Compound & Symmetry & System & Functional & ω at 50% κ$_{ph}$ accumulation [1/cm] & ω at 90% κ$_{ph}$ accumulation [1/cm] \\
\hline
Hf$_{2}$MoO$_{6}$ & P$\bar{1}$ & at 600 K & r2SCAN+U & 80 & 244 \\
Sr$_{6}$MgRu$_{2}$O$_{12}$ & C2/m & at 600 K & r2SCAN meta-GGA & 54 & 393 \\
AgMg(CO3)2 & P-1 & at 300 K & r2SCAN meta-GGA & 79 & 211 \\
MnAsSe$_{4}$ & C2/m & at 600 K & r2SCAN+rVV10 & 55 & 113 \\
Sn$_{3}$SeS$_{3}$ & P2$_{1}$/m & at 300 K & r2SCAN+rVV10 & 38 & 137 \\
ZnAlCrO$_{4}$ & Imma & at 300 K & r2SCAN+U & 87 & 256 \\
AgMn$_{2}$InSe$_{4}$ & I$\bar{4}$2m & at 300 K & r2SCAN+rVV10 & 25 & 93 \\
trivanadium tetrasulfide (V$_{3}$S$_{4}$) & P6$_{3}$/m & at 300 K & r2SCAN meta-GGA & 72 & 124 \\
rock-salt hafnium(IV) carbide & Fm$\bar{3}$m & at 600 K & r2SCAN meta-GGA & 140 & 199 \\
CaZnF$_{4}$ & I4$_{1}$/a & at 300 K & r2SCAN meta-GGA & 55 & 237 \\
Ga$_{8}$BiAs$_{7}$ & F$\bar{4}$3m & at 300 K & r2SCAN meta-GGA & 48 & 113 \\
Cu$_{2}$HgGeTe$_{2}$Se$_{2}$ & C2 & at 300 K & r2SCAN+rVV10 & 22 & 85 \\
half-Heusler ZrIrAs & F$\bar{4}$3m & at 300 K & r2SCAN meta-GGA & 66 & 145 \\
arsenopyrite-type rhodium diantimonide & - & at 300 K & r2SCAN meta-GGA & 60 & 143 \\
ZrRhAs & F$\bar{4}$3m & at 600 K & r2SCAN meta-GGA & 101 & 168 \\
In$_{5}$As$_{3}$Se$_{3}$ & Pmm2 & at 600 K & r2SCAN+rVV10 & 36 & 108 \\
Y2Se2S & Cmcm & at 600 K & r2SCAN meta-GGA & 73 & 204 \\
HfSnO4 & Cmmm & at 600 K & r2SCAN meta-GGA & 90 & 246 \\
AgNiIrF6 & P-31c & at 300 K & r2SCAN+U & 46 & 145 \\
monoclinic nickel diphosphide & C2/c & at 300 K & r2SCAN meta-GGA & 91 & 195 \\
zinc selenite (ZnSeO$_{3}$) & Pbca & at 600 K & r2SCAN meta-GGA & 42 & 121 \\
Ba$_{3}$Al$_{10}$GeO$_{20}$ & C2/m & at 600 K & r2SCAN meta-GGA & 55 & 399 \\
double perovskite Sr$_{2}$GdSbO$_{6}$ & - & at 600 K & r2SCAN meta-GGA & 56 & 196 \\
TiAl2 & Cmmm & at 300 K & r2SCAN meta-GGA & 176 & 275 \\